According to LAK, AuCo3 (Pm-3m) has a DOS within ~0.4 eV of EF of 0.600 states/eV per atom, a spin polarization P close to the Fermi level of -61.26 % and a highest spin magnetic moment among all atomic sites of 2.029 μ_B. According to r2SCAN, LaThW2B8 (Amm2) has a DOS within ~0.4 eV of EF of 0.236 states/eV per atom and a mixing enthalpy with respect to Cmmm ThWB4 and Cmmm LaWB4 of -1.364 meV per atom. According to PBE, silicon incorporated on the antimony sublattice (Si_Sb) in filled skutterudite Fe4LaSb12 (8.33% Si substitution) (remark: doubtful) has a DOS within ~0.4 eV of EF of 0.515 states/eV per atom and a spin polarization P close to the Fermi level of -53.83 %. At the revTPSS level, Ag3SbO4 (P-43n) shows a DOS within ~0.4 eV of EF of 0.404 states/eV per atom. At the r2SCAN level, gallium incorporated on the zinc sublattice (Ga_Zn) (next to 8 Al and 4 Zn) in Al5Zn3 (P2/m) (1 out of 12) (remark: doubtful: the k-mesh, or the interpolation on it, may be too coarse) shows a DOS within ~0.4 eV of EF of 0.306 states/eV per atom. At the PBEsol level, arsenic at a substitutional site (As_Sn) in bct tin (I4/mmm) (1 out of 32) shows a DOS within ~0.4 eV of EF of 0.494 states/eV per atom. At the PW91 level, SnMo6S8 (R-3) (remark: doubtful) shows a DOS within ~0.4 eV of EF of 0.472 states/eV per atom. At the r2SCAN level, Ni3FeB4 (Pm) shows a DOS within ~0.4 eV of EF of 0.319 states/eV per atom, a spin polarization P close to the Fermi level of -9.06 % and a highest spin magnetic moment among all atomic sites of 1.641 μ_B. According to PBEsol, Y substituting for Hf (site 1 of 2) in Hf2NbTi5Si8 (Pmm2) (1 in 4) has a DOS within ~0.4 eV of EF of 0.579 states/eV per atom. At the r2SCAN level, TiGeSi (F222) shows a DOS within ~0.4 eV of EF of 0.343 states/eV per atom. At the LDA level, TaHf3S3Se5 (Pm) (remark: doubtful) shows a DOS within ~0.4 eV of EF of 0.264 states/eV per atom. At the WC level, a neutral vacant gold site (Va_Au) in auricupride (Cu3Au) (32-atom supercell) shows a DOS within ~0.4 eV of EF of 0.292 states/eV per atom.